gas-phase reaction Zr(N(CH3)2)4 + C6H5OH → Zr(OC6H5)(N(CH3)2)3 + HN(CH3)2, second reactant: a molecular model of a phenolic hydroxyl; surface modeled: an oxidised carbon mask, or a resist / ωB97X-D3(BJ) / reaction entropy at 298 K and 1 bar: -4.7 J/(mol K) / zero-point contribution to the reaction enthalpy: 3.9 kJ/mol
non-crystalline In-Zn oxide of metal composition In:Zn = 1:3, Zn atom (with a share of the trapped electrons; neighbours O at 1.97, 2.19 and 2.20 Å; nearest metal Zn at 2.45 Å; 2.84 Å from the defect) at interstitial H (charge -1; as a hydroxyl; nearest metals Zn at 2.5 Å, Zn at 2.6 Å, Zn at 2.7 Å, Zn at 2.7 Å and Zn at 2.8 Å) / LAK on r2SCAN geometries (remark: such values missed their lab check; a learned potential made the glass; it may ionize in a larger cell; metals trap two of the electrons, and in HSE06 such forms are almost never as stable as charge +1; includes a lasting rearrangement of the glass) / quadrupole coupling C_Q of ⁶⁷Zn: -31.2 MHz / field-gradient asymmetry η: 0.40
Zn single atom + V_S(top) in free-standing 1T-TiS2 monolayer / RPBE on r2SCAN+rVV10 geometries (remark: the same calculation in r2SCAN+rVV10 missed its lab check) / binding energy (at its deepest site, against the free atom, positive if bound): 0.37 eV / energy relative to the free atom (at the transition state for passing through): 1.57 eV / energy relative to an adatom on the pristine sheet (at its deepest site): -0.13 eV / energy relative to an adatom on the pristine sheet (at the transition state for passing through): 1.81 eV
vacancy-compensated Zn-doped Pca2₁ Hf0.5Zr0.5O2, Zn on 3.12% of cation sites and vacancies on 1.56% of O sites, 0% biaxially strained (111) film, disorder represented by a single Zr16Hf15ZnO63 SQS, concerted polarization flip along the tetragonal pathway / PBEsol (remark: the same calculation in r2SCAN+rVV10 missed its lab check; real films switch at far lower fields) / intrinsic coercive field from the path's steepest slope (forward): 10.8 MV/cm / intrinsic coercive field from the path's steepest slope (backward): 10.3 MV/cm
(101) face of α-cristobalite (SiO2) bearing 4.9 single silanols (≡Si–OH) per square nanometre, reaction Zr-O-H* + Ti(OMe)4 → Zr-O-Ti(OMe)3* + MeOH (next cycle's ligand exchange; following O-H* + ZrCl4 → O-ZrCl3* + HCl and then O-ZrCl3* + H2O → O-ZrCl2(OH)* + HCl and then O-ZrCl2(OH)* + H2O → O-ZrCl(OH)2* + HCl and then O-ZrCl(OH)2* + H2O → O-Zr(OH)3* + HCl; the grafted Zr is bonded to one O and one OH of the surface), in-plane supercell area of 1.63 nm² / transition-state theory on RPBE//r2SCAN+rVV10 (remark: r2SCAN+rVV10 missed its lab check on barriers) / log10 of the rate constant of crossing the barrier in s⁻¹ (from the adsorbed state, 100 °C): 5.7 / log10 of the rate constant of crossing the barrier in s⁻¹ (from the adsorbed state, 200 °C): 7.3 / log10 of the rate constant of crossing the barrier in s⁻¹ (from the adsorbed state, 300 °C): 8.4 / log10 of the rate constant of crossing the barrier in s⁻¹ (from the adsorbed state, 400 °C): 9.1
dissociation of adsorbed CH3OH into adsorbed CH3O and H on Ru(0001) with 1.3 preadsorbed Cp ligands per nm², in-plane cell area 1.59 nm² / rev-vdW-DF2 (remark: this method missed its lab check on clean surfaces' barriers) / activation barrier from the adsorbed reactant: 0.62 eV / reverse activation barrier from the separately adsorbed products: 1.29 eV
metathesis reaction RhH(CO)4 + Zn(C2H5)2 → Rh(C2H5)(CO)4 + ZnH(C2H5) in the gas phase / CCSD(T)//ωB97X-D3(BJ) (remark: not checked against measurements) / reaction enthalpy at 298 K: 44.3 kJ/mol
fluorinated monoclinic ZrO2 (001) slab, 7.5 bridging F per nm², 5.6 O per nm² replaced by 2 F each, surface area of 1.07 nm² per cell / r2SCAN+rVV10 (remark: from a provisional projection) / mean ICOHP of the intact back bonds to F, O before the modification (surface Zr bonded to 2 F of the added atoms): -3.66 eV / mean ICOHP of the intact back bonds to F, O after the modification (surface Zr bonded to 2 F of the added atoms): -3.87 eV
ZrO2(-111) (monoclinic, fluorinated surface, 18.0 F/nm²), reaction Zr(THF)* + THF(g) → Zr(THF)2* at a top Zr atom (originally bonded to 6 F; already out on the surface, 6.4 Å from its lattice site), restructured surface, 1.33 nm² supercell / r2SCAN+rVV10 (remark: not checked against measurements; includes a rearrangement of the surface; the last uptake includes an O atom's return to its site; the surface has many rebuilt forms, and lower ones may exist; the surface is metastable, as it has a lower form) / reaction energy of the ligand's uptake: -1.73 eV
elementary step C2H4* + O* → CH2CH* + OH* on Rh(100) / rev-vdW-DF2 / C-H distance in the transition state (breaking bond): 1.39 Å / H-O distance in the transition state (forming bond): 1.23 Å / magnitude of the transition state's imaginary frequency (rigid slab): 1469 cm-1 / net Bader charge on the adsorbate in the transition state: -0.75 e / zero-point correction to the forward barrier: -0.11 eV
4H-carborundum [P6_3mc], defect pair of a substitutional scandium impurity at the silicon site and a substitutional chlorine impurity at the carbon site (ScSi–ClC), 4H polytype, charge +2, on the C site with 4 Si at 1.89 Å and the Si site with 4 C at 1.88 to 1.89 Å, atom: Cl with 3 Si at 2.28 Å and 1 Sc at 2.49 Å, part of the defect / HSE06 ΔSCF on r2SCAN geometries (remark: such values missed their lab check, which had only other elements) / core-level Cl 2p binding-energy shift (relative to Cl on C's site at charge +3): -0.39 eV
AlN(10-10) fully covered with Al-NH2 and N-H groups (one NH2 per top Al, one H per top N), Al atom (bonded to 3 C, and to N of the surface) of intact adsorbed AlMe3, surface coverage 1.08 nm⁻² / PBEsol ΔSCF on r2SCAN+rVV10 geometries (remark: its lab check passed, but had no case like this; its calibration, in a metal, may not carry over) / core-level Al 2p3/2 binding energy (from the vacuum level of the adsorbate-free surface, calibrated to one measured line): 76.15 eV
non-crystalline In-Ga oxide of metal composition In:Ga = 1:5, O atom (bonded to 1 In and 2 Ga; 3.65 Å from the defect) at an O vacancy (charge +2; the missing O was bonded to 3 Ga; nearest metals Ga at 1.9 Å, Ga at 2.2 Å, Ga at 2.8 Å, Ga at 3.0 Å and Ga at 3.3 Å) / r²SCAN (remark: such values missed their lab check; a learned potential made the glass; includes a lasting rearrangement of the glass) / quadrupole coupling C_Q of ¹⁷O: 5.23 MHz / field-gradient asymmetry η: 0.15
the reaction Ti(CH3CH(CH3)O)4* → Ti(CH3CH(CH3)O)3* + CH3CH(CH3)O* on Si-terminated C54-TiSi2(111) precovered with 2.8 CH3CH(CH3)O per nm², 1.82 nm² cell / RPBE//rev-vdW-DF2 (remark: the surface itself rearranges; the search may have missed a lower arrangement of the layer) / energy of the transition state relative to the gas-phase reactant: 4.03 eV
niobium diboride [P6/mmm], germanium diffusion by exchange with a vacancy, on the Nb sublattice, in a pair with one Nb vacancy / optB86b-vdW on r2SCAN geometries (remark: not checked against measurements; an upper bound; activation energies built on it missed their lab check) / migration barrier (within the (001) plane): 4.39 eV / upper bound on the migration barrier (in all three dimensions): 7.25 eV / top of the highest hop in which the guest moves (above the lowest guest-vacancy pair): 0.61 eV
gaseous NbF5(NCMe), name: (acetonitrile)pentafluoroniobium / ωB97M-V without VV10//ωB97X-D3(BJ) / dipole moment: 7.99 D